{"compound": "beta-Ga2O3", "space_group": "C2/m", "system": "Li on Ga's site next to Zr on Ga's site, charge 0, spin 1/2, on the Ga site with 4 O at a mean 1.84 Å and the Ga site with 6 O at a mean 2.00 Å, about C1 symmetry, nucleus: Ga with 4 O at 1.83 to 1.86 Å, 3.28 Å from the atom with the most spin", "method": "HSE06", "spin-up minus spin-down electron count in the atom's Voronoi cell [electrons]": -0.002, "s-projected spin magnetization within the atom's PAW sphere [electrons]": -0.001, "p-projected spin magnetization within the atom's PAW sphere [electrons]": -0.002, "d-projected spin magnetization within the atom's PAW sphere [electrons]": 0.001}
{"compound": "diamond cubic Si", "space_group": "Fd-3m", "system": "S–Ge defect pair (S(Si)–Ge(Si)), charge +1, spin 1/2, about C3v symmetry, nucleus: Si with 3 Si at 2.35 Å and 1 Ge at 2.36 Å, 2.36 Å from the atom with the most spin, mean of 3 alike", "method": "DD-PBE0 on HSE06 geometries", "spin-up minus spin-down electron count in the atom's Voronoi cell [electrons]": 0.019}
{"compound": "ferroelectric orthorhombic HfO2", "system": "Si–Mg defect pair (Si(Hf)–Mg(Hf)), charge -1, spin 1/2, about C1 symmetry, nucleus: Hf with 7 O at 2.03 to 2.44 Å, 2.44 Å from the atom with the most spin", "method": "HSE06", "remark": "this charge is never the stable one; the electron may be partly the host's own", "spin-up minus spin-down electron count in the atom's Voronoi cell [electrons]": -0.004, "d-projected spin magnetization within the atom's PAW sphere [electrons]": -0.003}
{"compound": "diamond-cubic Ge", "space_group": "Fd-3m", "system": "substitutional Ru impurity, at the measured lattice, charge -1, spin 1/2, about C3v symmetry, nucleus: Ge with 4 Ge at 2.45 Å, 6.23 Å from the atom with the most spin, mean of 3 alike", "method": "r²SCAN on HSE06 geometries", "remark": "sensitive to the k-mesh", "spin-up minus spin-down electron count in the atom's Voronoi cell [electrons]": 0.024}
{"compound": "4H-SiC", "system": "Ru in an interstitial position, 4H polytype, charge +1, spin 1/2, about Cs symmetry, nucleus: Ru with 6 Si at 2.14 to 2.63 Å and 6 C at 2.19 to 2.35 Å, part of the defect and with the most spin", "method": "r²SCAN on HSE06 geometries", "spin-up minus spin-down electron count in the atom's Voronoi cell [electrons]": 0.506}
{"compound": "hafnon (HfSiO4)", "system": "F–B defect pair (F(O)–B(Si)), charge -1, spin 1/2, about Cs symmetry, nucleus: Si with 4 O at 1.65 to 1.70 Å, 2.55 Å from the atom with the most spin", "method": "DD-PBE0 on HSE06 geometries", "remark": "this charge is never the stable one", "spin-up minus spin-down electron count in the atom's Voronoi cell [electrons]": 0.158}
{"compound": "hexagonal La2O3", "space_group": "P-3m1", "system": "H–Al defect pair (H(i)–Al(La)), charge 0, spin 1/2, about C1 symmetry, nucleus: La with 7 O at 2.33 to 2.92 Å, 3.74 Å from the atom with the most spin", "method": "PBEsol on HSE06 geometries", "remark": "this charge is never the stable one; the cell is far too small for this state", "spin-up minus spin-down electron count in the atom's Voronoi cell [electrons]": 0.104}
{"compound": "baddeleyite (ZrO2)", "system": "Ru-for-Zr substitution, charge 0, spin 1, about C1 symmetry, nucleus: Zr with 7 O at 2.05 to 2.26 Å, 3.17 Å from the atom with the most spin", "method": "HSE06", "spin-up minus spin-down electron count in the atom's Voronoi cell [electrons]": 0.002, "s-projected spin magnetization within the atom's PAW sphere [electrons]": 0.003, "p-projected spin magnetization within the atom's PAW sphere [electrons]": 0.001}
{"compound": "α-Al2O3", "space_group": "R-3c", "system": "Si–Cl defect pair (Si(Al)–Cl(O)), charge +1, spin 1/2, about C1 symmetry, nucleus: Cl with 3 Al at 2.12 to 2.23 Å and 1 Si at 2.38 Å, part of the defect, 2.38 Å from the atom with the most spin", "method": "HSE06", "remark": "this charge is never the stable one", "spin-up minus spin-down electron count in the atom's Voronoi cell [electrons]": 0.106, "s-projected spin magnetization within the atom's PAW sphere [electrons]": 0.008, "p-projected spin magnetization within the atom's PAW sphere [electrons]": 0.036, "d-projected spin magnetization within the atom's PAW sphere [electrons]": 0.031}
{"compound": "HfZrO4", "space_group": "Pc", "system": "Mg–C defect pair (Mg(Hf)–C(O)), polar orthorhombic phase, Hf and Zr in alternate (001) planes, charge -1, spin 1/2, on the O site with 2 Hf and 1 Zr at a mean 2.11 Å, about C1 symmetry, nucleus: Hf with 6 O at 2.10 to 2.38 Å and 1 C at 2.21 Å, 2.21 Å from the atom with the most spin", "method": "HSE06", "spin-up minus spin-down electron count in the atom's Voronoi cell [electrons]": 0.050, "s-projected spin magnetization within the atom's PAW sphere [electrons]": 0.003, "p-projected spin magnetization within the atom's PAW sphere [electrons]": 0.004, "d-projected spin magnetization within the atom's PAW sphere [electrons]": 0.040}